We ran PBEsol ΔSCF on r2SCAN+rVV10 geometries on a surface Al atom (bonded to 5 O; 1.6 Å below the adsorbate-free surface's top heavy atom) beside reacted MoF6 (split into F4Mo (on Al and O) and 2 × F (on Al)) on bare alpha-Al₂O₃ (0001) (coverage 0.73 per nm²) (remark: its lab check passed, but had no case like this; its calibration, in a metal, may not carry over; other products may be lower) and found that its Al 2p3/2 core ionization energy (relative to the vacuum level of the surface with no adsorbate, calibrated using one experimental peak) is 79.22 eV.